Simulation summary

- ordered Hf₀.₅Zr₂.₅N₂ [#12]: the RPA on the volume (on r2SCAN's orbitals) volume in the random-phase approximation 14.29 Å3/atom